Ru₄IrNi₂ in P3m1, no. 156; HSEsol; DOS near EF (about ±0.4 eV): 0.671 states/eV per atom
Ca₃Hf₂TaN₆ in C2/m, no. 12, zirconium substituting for hafnium (Zr_Hf), 1 out of 6; DFT-HSE06; DOS near EF (about ±0.4 eV): 0.136 states/eV per atom
Hf₂N in Pnnm, no. 58, neutral nitrogen monovacancy (V_N), simulation box of 24 atoms; DFT-r2SCAN; DOS near EF (about ±0.4 eV): 0.458 states/eV per atom
Ru₅Rh₂Al₇ in P2/m, no. 10, silicon substituting for aluminum (Si_Al) (site 3 of 4), 1 out of 14; HISS; DOS near EF (about ±0.4 eV): 0.250 states/eV per atom
MgRhSb in F-43m; DFT-HSE06; DOS near EF (about ±0.4 eV): 0.482 states/eV per atom
tetragonal FeSi₂, bismuth substituting for silicon (Bi_Si), 1 out of 16; DFT-PBEsol; DOS near EF (about ±0.4 eV): 0.468 states/eV per atom; electron spin polarization in an energy window around EF: 21.12 %; total spin moment ms of the cell: 1.807 μB; maximum atom-resolved spin moment: 0.291 μB
LiBa₅Nb₄O₁₅ in R3̄m, no. 166, neutral niobium self-interstitial (Nbᵢ), simulation box of 25 atoms; HISS; DOS near EF (about ±0.4 eV): 0.236 states/eV per atom
In₂GaAs₂Sb in P3̄m1, no. 164, aluminum substituting for gallium (Al_Ga), 1 out of 4; DFT-r2SCAN; DOS near EF (about ±0.4 eV): 0.427 states/eV per atom
Ta13Nb3 in Amm2, neutral Nb vacancy (next to 2 Nb and 6 Ta), 32-atom cell; DFT-r2SCAN (remark: doubtful); DOS near EF (about ±0.4 eV): 1.171 states/eV per atom
VRh2Ga in P4/mmm, neutral Ga-on-Rh antisite, 32-atom cell; DFT-HSE06; DOS near EF (about ±0.4 eV): 0.370 states/eV per atom
Pt₃Ni₃Ge₂Si₄ in Pmm2, no. 25, aluminum substituting for silicon (Al_Si) (site 3 of 4), 1 out of 16; BEEF-vdW; DOS near EF (about ±0.4 eV): 0.275 states/eV per atom
TiAl2 in I41/amd, W substituting for Ti, 1 in 8; DFT-PBEsol; DOS near EF (about ±0.4 eV): 0.500 states/eV per atom
TaW₂Mo in Fm3̄m, no. 225; r2SCAN+rVV10; DOS near EF (about ±0.4 eV): 0.417 states/eV per atom
La₈Rh₅Ag in I4̄, no. 82, zirconium substituting for lanthanum (Zr_La) (next to 1 Ag and 2 Rh), 1 out of 16; DFT-PBEsol; DOS near EF (about ±0.4 eV): 0.717 states/eV per atom
Ca₂Pt₃CuGa₄ in P4̄m2, no. 115; r2SCAN+D3(BJ)-ATM; DOS near EF (about ±0.4 eV): 0.446 states/eV per atom
YRh₂Sn in I4/mmm, no. 139; DFT-HSE06; DOS near EF (about ±0.4 eV): 0.282 states/eV per atom